{"formula": "Ru_3 on Mo(110)-(2×1)-O (0.5 ML, threefold hollow sites)", "case": "lowest-energy configuration found, surface reaction allowed", "xc": "RPBE", "remark": "the same calculation in r2SCAN+rVV10 missed its lab check; may include a change of the surface itself; it reacts with the surface, and a lower structure may well be missing", "binding energy per atom relative to isolated adatoms (positive = bound) [eV]": 0.12}
{"formula": "monoclinic zirconium oxide", "sg": "P2_1/c, #14", "case": "V_O-Cl_O pair, charge 0, spin 1/2, on the O site with 3 Zr at a mean 2.09 Å and the O site with 3 Zr at a mean 2.09 Å, about C1 symmetry, nucleus: O with 4 Zr at 2.14 to 2.27 Å, 3.78 Å from the atom with the most spin", "xc": "PBEsol on HSE06 geometries", "¹⁷O isotropic hyperfine coupling constant [MHz]": -0.23, "A_dip(¹⁷O) (A∥ = A_iso + 2A_dip) [MHz]": -2.37, "quadrupolar coupling constant χ of oxygen-17 [MHz]": -0.45, "integrated spin magnetization in the atom's Voronoi volume [electrons]": 0.029}
{"formula": "reaction Rh(cod)(Cp)* → Rh(cod)* + (Cp)* on Rh(211) precovered with 1.1 (Cp) per nm²", "case": "1.78 nm² cell, cod: 1,5-cyclooctadiene", "xc": "harmonic transition-state theory on rev-vdW-DF2", "remark": "this method missed its lab check on clean surfaces' barriers; an adsorbate's ring lies on the surface, and has nearly left its metal; may be too fast, as any rise to the separated fragments isn't counted", "log10(k_1/s⁻¹), forward step, T = 200 °C": 10.5, "log10(k_1/s⁻¹), forward step, T = 300 °C": 11.0, "log10(k_1/s⁻¹), forward step, T = 400 °C": 11.4}
{"formula": "diffusion of the pair of substitutional Cl and a vacancy on Al sites along the Σ3 (111)[1-10] symmetric tilt grain boundary in CsCl-type RhAl", "xc": "r2SCAN", "remark": "not checked against measurements", "segregation energy relative to the same defect in bulk RhAl (negative = favourable) [eV]": -1.87}
{"formula": "amorphous Si3N4 substrate covered with NH2 at 4.3 per nm² and NH at 4.3 per nm²", "case": "etch step (*N)3Si(NH2) + HCl(g) → (*N)3SiCl + NH3(g) (HCl replacing NH2), at the silicon atom originally bound to nitrogen at 1.73, 1.73, 1.79 and 1.79 Å, with the 1.73 Å bond being cleaved, 1.16 nm² slab model", "xc": "HSE06-D3(BJ)//r2SCAN+rVV10", "remark": "not checked against measurements; its edge-sharing tetrahedra may be unusually reactive; one patch of a glass that a learned potential made; one site of one small amorphous model; the surface is metastable, as it has a lower form", "relative energy of the separated products (separated reactants = 0) [eV]": -0.51, "E(adsorbed products) − E(separated reactants) [eV]": -1.04, "energy required to desorb the volatile reaction product [eV]": 0.52}
{"formula": "thermal ALD of W onto the (110) surface of W from W((CH3)3CN)2(N(CH3)2)2, a HI step, and a final H2 step", "case": "doses: 10 Pa for 2 s then 100 Pa for 10 s then 100 Pa for 10 s, with 5 s purges", "xc": "a mean-field microkinetic model on optB88-vdW//rev-vdW-DF2 (worse than guessing on published processes)", "remark": "this model missed its lab check; the model has no sink for the precursor's carbon, so any that stays limits growth; no growth of W, with solid WC favoured; that may be false, as this functional puts deposition too far uphill", "net W gain per ALD cycle at a substrate temperature of 200 °C [atoms/nm²]": 0.00, "net W gain per ALD cycle at a substrate temperature of 300 °C [atoms/nm²]": 0.00, "net W gain per ALD cycle at a substrate temperature of 400 °C [atoms/nm²]": 0.00}
{"formula": "near-interface oxygen vacancy in a-HfO2/a-Al2O3", "case": "z = 0.1 Å into a-Al2O3 (z = 0 at interface 1), bonding neighbors: 1 Al, 2 Hf", "xc": "HSE06", "remark": "one site in one model; the defect moves or rebonds away from this site", "net spin magnetic moment in charge state +2 [Bohr magnetons]": 0.00, "smallest Hf-Hf interatomic distance across the vacant site (charge state +2) [angstrom]": 3.18}
{"formula": "hydroxylated α-cristobalite SiO2(101) (single silanols, 4.9 OH/nm²)", "case": "band of the bend of OH bonded to Zr (mixed with the torsion of OH bonded to Si; one mode per cell) at the reacting site after the step Zr-O-H* + HfCl4 → Zr-O-HfCl3* + HCl (earlier: ZrCl4 binds at O-H and loses Cl as HCl, then H2O replaces the grafted group's Cl with OH, releasing HCl (three times)), cell covering 1.6 square nanometres", "xc": "r2SCAN+rVV10", "remark": "not checked against measurements; the product may have lower forms", "out-of-plane IR intensity per cell [km/mol]": 30}